r2SCAN+rVV10 gives an inhibitor layer of HCOOH (bound by HCOOH + NH2* → CHO2* + NH3) on a-Si3N4 slab terminated by NH2 (4.3 nm⁻²) and NH (4.3 nm⁻²) (grafting density 0.9 molecules/nm², 1.16 nm² simulation cell) (remark: one patch of a glass that a learned potential made; the slab has a lower form) a fraction of the surface covered by the molecules' van der Waals spheres of 0.12, a diameter of the widest opening of 10.5 Å and a mean height of the molecules' top atoms above the surface of 1.4 Å.
r2SCAN+rVV10 predicts that an inhibitor layer of FC6H4NH2 (bound by FC6H4NH2 + OH* → C6H5NF* + H2O) on amorphous SiO2 surface bearing 4.1 OH groups per nm² (grafting density 0.7 molecules/nm², 1.45 nm² simulation cell) (remark: one patch of a glass that a learned potential made; the slab has a lower form; this layer may not form) has a fraction of the surface covered by the molecules' van der Waals spheres of 0.26, a diameter of the widest opening of 8.7 Å and a mean height of the molecules' top atoms above the surface of 1.2 Å.
r2SCAN+rVV10 predicts that an inhibitor layer of diethyl disulfide (bound by Et2S2 → 2 C2H5S*) on bare W(110) (1.48 nm² cell, 0.7 molecules per nm²) has a fraction of the surface covered by the molecules' van der Waals spheres of 0.27, a diameter of the widest opening of 8.9 Å and a mean height of the molecules' top atoms above the surface of 4.9 Å.